First-principles data

TASK run on rhombohedral Rb₂InBiI₆ in R3, rhombohedral finished: calculated minimum vertical band gap = 1.364 eV
B1WC run on tetragonal Cd₂GeO₄ in I4̄2m, tetragonal finished: calculated minimum vertical band gap = 2.989 eV
HSE06+D3 run on trigonal AsSI in P3m1, trigonal, constrained to the SbSI lattice finished: calculated minimum vertical band gap = 2.211 eV
PBEsol+D3(BJ)+SOC run on NaAu in Fm-3m finished: calculated minimum vertical band gap = 1.351 eV
DFT (r2SCAN) run on chalcopyrite ZnGeAs₂ in I4̄2d, tetragonal, at 2 GPa finished: calculated minimum vertical band gap = 0.779 eV; vs measured: ZnGeAs2 (chalcopyrite, I-42d) at ambient pressure: band gap = 1.15 eV (300 K)
hybrid DFT (HSE06) run on cubic HfAuIn in F4̄3m, cubic finished: calculated minimum vertical band gap = 1.189 eV, hole conductivity effective mass (directional harmonic mean) = 0.497 mₑ
SCAN run on trigonal CsKSeS in P3m1, trigonal finished: calculated minimum vertical band gap = 1.653 eV
hybrid DFT (HSE06) run on rhombohedral BaSnF₆ in R3̄m, rhombohedral finished: calculated minimum vertical band gap = 7.605 eV
evGW@r2SCAN run on YAlO3 in Pmc21 finished: calculated minimum vertical band gap = 7.134 eV
DFT (LDA) run on monoclinic BSCl in P2₁/m, monoclinic finished: calculated minimum vertical band gap = 2.190 eV
hybrid DFT (HSE06) run on orthorhombic Zn₂CdHgS₃Se in Amm2, orthorhombic, under biaxial strain of +1.5% in the (100) plane finished: calculated minimum vertical band gap = 1.411 eV, energy difference ΔE with respect to the unstrained lattice = 3.662 meV/atom, average of the two in-plane principal stresses (tension taken as positive) = 1.655 GPa
B3PW91 run on trigonal Ga₄Al₂P₅Sb in P3m1, trigonal finished: calculated minimum vertical band gap = 0.917 eV
LDA (VWN) run on trigonal ZrSiC₂ in P3m1, trigonal finished: calculated minimum vertical band gap = 0.827 eV
ωB97X run on tetragonal CsKCaH₄ in I4mm, tetragonal finished: calculated minimum vertical band gap = 9.051 eV
DFT-PBEsol run on trigonal RbK₂I₃ in P3̄m1, trigonal finished: calculated minimum vertical band gap = 3.819 eV
hybrid DFT (HSE06) run on cubic Na₃Sb finished: calculated minimum vertical band gap = 1.115 eV; vs measured: Na3Sb (α, P63/mmc): band gap = 1.1 eV